First-principles data

DFT-HSE06 predicts that the Si_2Ge≡Ge• dangling bond with added H, near the SiO2/relaxed Si0.5Ge0.5(001) interface (0.6 Å into the Si0.5Ge0.5 from interface 2) (remark: one site in one model; shallow levels aren't counted; a lower structure may be missing) has a stable charge state for EF from EV to EC in Si0.5Ge0.5 of 0.00 e.